Simulation summary

crystal & space group & case & functional & remark & result & expt. \\
\hline
pristine CoSi$_{2}$(111) terminated by a complete Si–Co–Si triple layer & - & Co atom (in C4CoO4; bonded to 4 C, and to Si of the surface; Co-C 1.76 to 1.83 Å, Co-surface Si 2.46 Å) of reacted Co2(CO)8 (split into 2 × C4CoO4 (on Co and Si)), at a coverage of 0.91/nm² & PBEsol ΔSCF on r2SCAN+rVV10 geometries & its lab check passed, but had no case like this; its calibration, in a metal, may not carry over; other products may be lower; less sure for a transition metal in a compound & BE(Co 2p3/2) relative to the Fermi edge with single-line experimental calibration 780.23 eV & - \\
bare (110) face of tungsten & - & H2 adsorbed on a full inhibitor layer of 3-hexyne (bound by hexyne → C6H9* + ½ H2; 3.4 per nm²), 1.48 nm² supercell & transition-state theory on r2SCAN+rVV10 & this method missed its lab check on layers' densities and losses & Arrhenius activation energy of molecular desorption at 250 °C 0.37 eV; log10 of the prefactor of molecular desorption in s⁻¹ at 250 °C 15.0; log10 k$_{des}$ (k$_{des}$ in s⁻¹) for desorption of the intact molecule at 150 °C 10.5; log10 k$_{des}$ (k$_{des}$ in s⁻¹) for desorption of the intact molecule at 250 °C 11.4; log10 k$_{des}$ (k$_{des}$ in s⁻¹) for desorption of the intact molecule at 350 °C 12.0; log10 k$_{des}$ (k$_{des}$ in s⁻¹) for desorption of the intact molecule at 450 °C 12.4 & - \\
clean NiSi(010) (Pnma setting, b the shortest axis) & - & surface Ni atom (bonded to 4 Si, and to S of the adsorbate; 0.2 Å above the adsorbate-free surface's top heavy atom; one of 2 alike) beside intact adsorbed H2S, at a coverage of 0.89/nm² & RPBE ΔSCF on r2SCAN+rVV10 geometries & its lab check passed, but had no case like this; the thin slab distorts; the surface is metastable, as it has a lower form; at best metastable, as a reacted form is lower; a bond of the surface opens & Ni 2p3/2 BE shift from the substrate signal -0.74 eV & - \\
the reactant complex of the gas-phase oxidative addition Ru(CO)3 + CH3OH → RuH(CH3O)(CO)3 & - & singlet & ωB97M-V//ωB97X-D3(BJ) & not checked against measurements & enthalpy at 298 K with respect to the infinitely separated reactants -105.0 kJ mol⁻¹ & - \\
polar orthorhombic ZrO$_{2}$ (space group Pca2_1) with 3.12% of the cations replaced by Ca and 3.12% by Mo & - & no applied stress, random alloy modelled by one Zr$_{30}$CaMoO$_{64}$ SQS, single-domain, axis convention: 1 the longest axis, 3 parallel to P on the fluorite-referenced branch & r2SCAN+rVV10 & not checked against measurements & C11 333 GPa; C22 367 GPa; C33 356 GPa; C23 118 GPa; C13 95 GPa; C12 126 GPa & - \\
the reaction CCC* → C2* + C* on Mo(111) & - & - & rev-vdW-DF2 & not checked against measurements & reaction energy for separately adsorbed reactants and products -1.10 eV & - \\
Ta_Cu in the outermost atomic layer of Cu(100) & - & - & r2SCAN+rVV10 on rescaled rev-vdW-DF2 geometries & the same calculation in rev-vdW-DF2 missed its lab check on pure metals & substitution energy E$_{sub}$ (Ta on the Cu site, elemental solid reference states) 2.08 eV; E$_{seg}$ (vs. equivalent site 5.4 Å deep, negative when this site is preferred) 0.86 eV & - \\
rutile-structured SnO$_{2}$(110) after surface fluorination to 9.3 F/nm² & - & reaction Sn* + 4 F* + H2(g) → Sn vacancy + SnHF3(g) + HF(g) at a top Sn atom (originally bonded to 5 O and 1 F), 1.29 nm² surface cell & HSE06-D3(BJ)//r2SCAN+rVV10 & r2SCAN+rVV10 missed its lab check on which materials etch; sensitive to the slab's thickness & total reaction energy per atom removed 5.67 eV & - \\
H-terminated Si(110) (apart from the reaction site) & - & band of the Si-H stretch of SiH bonded to three Si (2 modes per cell) at the reacting site after the step Si2H6(g) → SiH3* + SiH3* (at two bonded surface atoms (bare Ge and bare Ge)), cell area 1.3 nm² & PBEsol & not checked against measurements; the product may have lower forms & I$_{IR}$ per cell (E ⊥ surface) 12 km/mol & - \\
Hf$_{0.5}$Zr$_{0.5}$O$_{2}$, tetragonal, S.G. P42/nmc & - & in-plane cell vectors of the polar phase's (111) plane scaled by -1% biaxial strain, own orientation of lowest energy, one special quasi-random Hf$_{16}$Zr$_{16}$O$_{64}$ cell & r2SCAN+rVV10 & not checked against measurements & ⟨ε$_{∞}$⟩ 4.94 & - \\
entrance-channel complex of the gas-phase PtCl2(CO)2 + CH3OH → Pt(CH3O)Cl(CO)2 + HCl protolysis & - & singlet state & r2SCAN-D4//ωB97X-D3(BJ) & not checked against measurements & enthalpy at 298 K with respect to the infinitely separated reactants -23.7 kJ mol⁻¹ & - \\
pair of neutral Zr and Te atoms in vacuum & - & lowest-lying state found, rV(r)/(Z_1Z_2) in atomic units & scalar-relativistic r2SCAN & not checked against measurements & screening function at r = 0.35 Å 0.0960; screening function at r = 0.4 Å 0.0753; screening function at r = 0.45 Å 0.0605; screening function at r = 0.5 Å 0.0499; screening function at r = 0.6 Å 0.0347; screening function at r = 0.7 Å 0.0238 & - \\
a-Si$_{3}$N$_{4}$ surface bearing 4.3 NH$_{2}$ groups and 4.3 NH groups per nm² & - & reaction N-H* + HfCp(NMe2)3 → N-Hf(C5H5)(NMe2)2* + HNMe2 (HfCp(NMe2)3 = (cyclopentadienyl)tris(dimethylamido)hafnium) at a full inhibitor layer of CF3COOH (bound by CF3COOH + NH2* → C2O2F3* + NH3; 3.4 per nm²), 1.16 nm² supercell & rev-vdW-DF2//r2SCAN+rVV10 & not checked against measurements; its edge-sharing tetrahedra may be unusually reactive; one patch of a glass that a learned potential made; the slab has a lower form & ΔE$_{r}$ for non-interacting reactants going to non-interacting products 0.96 eV & - \\
amorphous phase of InGaZnO$_{4}$ (3 K/ps quench) & - & 24 Ga atoms, defect-free quenched configuration #4 & r²SCAN & not checked against measurements; a learned potential made the glass & initial-state Ga 1s core-level shift (CLS) from the mean binding energy of all Ga sites, averaged over the 17 with 4 O nearest neighbours -0.07 eV; initial-state Ga 1s core-level shift (CLS) from the mean binding energy of all Ga sites, averaged over the 7 with 5 O nearest neighbours 0.17 eV & - \\
Rh(CH$_{2}$CHCH$_{2}$)(CO) + H$_{2}$O → RhH(CH$_{2}$CHCH$_{2}$)(OH)(CO) (gas phase, oxidative addition) & - & - & ωB97X-D3(BJ) & - & singlet TS entropy relative to isolated reactants (T = 298 K, p = 1 bar) -155.7 J/(mol K); zero-point energy correction to the activation enthalpy from separated reactants (singlet pathway) -0.9 kJ mol⁻¹ & - \\
gaseous TaMeCl3 & - & name: trichloro(methyl)tantalum & B2GP-PLYP-D3(BJ)//ωB97X-D3(BJ) & not checked against measurements & vertical ionisation energy (VIE) 7.16 eV; ionization energy (adiabatic) 6.71 eV; vertical first electron affinity 1.04 eV & - \\
initially clean bixbyite In$_{2}$O$_{3}$(111) with 4.5 adsorbed H atoms per nm² & - & reaction 1/2 H2(g) → H(surface), 1.78 nm² surface cell & HSE06//r2SCAN+rVV10 & not checked against measurements; a rebuilt layer, which a real surface needn't reach; electrons probably enter the slab's conduction band, so it's sensitive to the cell and method; its electronic state is in doubt & cumulative average reaction energy up to this coverage, starting from zero -0.37 eV; mean energy change of the reaction on going from 2.3 nm⁻² to this coverage -0.19 eV & - \\
Al replacing Hf in the TaN(001) / a-HfO$_{2}$ / TaN(001) stack & - & 6-fold O-coordinated site in a-HfO$_{2}$, 8.9 Å from the electrode's outermost plane at interface 2, 8.0×10¹³ cm⁻² & r²SCAN & one site in one model; the defect moves or rebonds away from this site; includes a wider rearrangement of the stack; far spins add noise; not checked against measurements & formation enthalpy at the electrode's Fermi energy, relative to fcc Al and hcp Hf metals 0.95 eV & - \\
Al(N(CH$_{3}$)$_{2}$)2* + CuCl* → Al(N(CH$_{3}$)$_{2}$)2Cl* + Cu* on the Al-terminated θ-CuAl$_{2}$(001) surface & - & - & harmonic transition-state theory on r2SCAN+rVV10//rev-vdW-DF2 & the same calculation in rev-vdW-DF2 missed its lab check on barriers; the barrier may be too low, as DFT didn't follow the whole path & log10 of the forward rate coefficient in s⁻¹ per surface site at 200 °C, for unit coverages of the reactants 7.1; log10 of the forward rate coefficient in s⁻¹ per surface site at 300 °C, for unit coverages of the reactants 8.3; log10 of the forward rate coefficient in s⁻¹ per surface site at 400 °C, for unit coverages of the reactants 9.1 & - \\
Al$_{2}$O$_{3}$ & No. 167 & corundum-type, [2$\bar{1}$$\bar{1}$0] tensile loading, remaining stresses kept at zero & PBEsol & past the first instability in r2SCAN & true stress σ at a tensile strain of 15% 39.3 GPa; true stress σ at a tensile strain of 17.5% 38.6 GPa & - \\
chlorinated m-HfO$_{2}$($\bar{1}$11) with Cl coverages of 2.3 nm⁻² terminal and 6.9 nm⁻² bridging & - & etch step *HfCl2 + *O + HF(g) + H2O(g) → *HfCl2-F + *O-H + H2O(g) (HF splitting its H-F bond over HfCl2 and O, with H2O as the proton's relay), at a site where one Hf atom starts bonded to O at 1.98, O at 2.03, O at 2.06, O at 2.17, O at 2.31, Cl at 2.42, Cl at 2.73 Å, 1.31 nm² cell & r2SCAN+rVV10 & includes the strain of a crowded layer & length of the Hf–F bond formed in the reaction, in the product geometry 1.92 Å; length of the O–H bond formed in the reaction, in the product geometry 1.03 Å & - \\
4H-CSi & - & Si$_{\mathrm{i}}$, 4H polytype, charge -2, on the Si site with 4 C at 1.88 to 1.89 Å, atom: C with 4 Si at 1.78 to 1.92 Å, 1.9 Å from the defect & PBEsol ΔSCF on r2SCAN geometries & such values missed their lab check & C 1s core-level shift relative to the same site in the perfect crystal -1.38 eV; C 1s core-level binding energy shift relative to the average over C sites in the perfect crystal -1.35 eV & - \\
the reaction CCHCH2CCCH2CH2CHO* + O* → CCHCH2CCCH2CH2CO* + OH* on Ru(0001) & - & - & rev-vdW-DF2 & not checked against measurements & reaction energy for separately adsorbed reactants and products 0.25 eV & - \\
face-centered cubic La & - & - & PBEsol & the structure isn't fully relaxed; the lattice has imaginary phonons at 295 K in one or more functionals & lattice constant a 5.129 Å & a = 5.3 Å (fcc, phase stable above 310 C) \\